Computed values

According to r2SCAN, LaAl₂SiSn (P3m1, No. 156) has a computed energy gap of 0.0 eV.
At the PET-OMAD-S (machine-learned potential) level, LuScIn2N4 (P2/m) shows a heat of formation of -0.8 eV atom⁻¹.